{"formula": "AgBC4N4", "sg": "P-43m", "case": "ε_biax = -0.8% in the (001) plane", "xc": "HSE12", "theoretical VBM–CBM gap [eV]": 6.55}
{"formula": "La2Nb2O7", "sg": "C2/m", "xc": "PBEsol", "E_form [eV/atom]": -2.96}
{"formula": "In6Al3GaP10", "sg": "Pm", "case": "-4.5% biaxial strain parallel to (100), zero out-of-plane strain", "xc": "HSE06", "electron effective mass m* [mₑ]": 0.36}
{"formula": "Ti3Mg5", "sg": "Pmmm", "xc": "PET-OMat-S (machine-learned potential)", "shear modulus (VRH average) [GPa]": 20.57, "Young's modulus E in the Hill approximation [GPa]": 54.91, "Poisson's ratio (Voigt–Reuss–Hill average)": 0.335, "longitudinal acoustic velocity (polycrystalline average) [km/s]": 5.492, "S-wave velocity of the polycrystalline material [km/s]": 2.736, "Θ_D (elastic) [K]": 336.5}
{"formula": "V4CrIr5", "sg": "P4/mmm", "xc": "MACE-MPA-0 (machine-learned potential)", "softest optical mode frequency at q = 0 (negative if unstable) [cm^-1]": 43.70}
{"formula": "CdSc2SnO6", "sg": "R3", "case": "-1% [0001] uniaxial strain", "xc": "r²SCANh", "theoretical smallest direct gap [eV]": 4.143, "50th-percentile optical transition energy [eV]": 9.288}
{"formula": "Sc5Bi4Se", "sg": "I4/m", "xc": "PET-OMAD-S (machine-learned potential)", "softest optical mode frequency at q = 0 (negative if unstable) [cm^-1]": 44.53}
{"formula": "CdHfF6", "sg": "P4/mmm", "case": "P4/mmm site ordering, fraction of unlike pairs = 67%", "xc": "HSE06+BSE", "50th-percentile optical transition energy [eV]": 9.667}